{"formula": "Sn16Ti8O47S", "sg": "Amm2", "xc": "HSE06", "calculated band-gap energy (incl. SOC) [eV]": 2.60, "theoretical density [g/cc]": 6.08, "E_hull (compound itself excluded from the hull) [meV per atom]": 70}
{"formula": "GeMo2O5", "sg": "C2/c", "xc": "r²SCAN+U", "theoretical density [g/cc]": 6.34, "E_hull (compound itself excluded from the hull) [meV per atom]": 67}
{"formula": "LiK2Te", "sg": "R3m", "xc": "r²SCAN+rVV10", "average volume per atom [Å3/atom]": 43.0}
{"formula": "NaCr4Tc(CO)20(C2HNF2)3(CN)F2", "sg": "P1", "xc": "r²SCAN+rVV10", "remark": "the magnetic order is undecided", "net magnetic moment μ [μB per atom]": 0.07}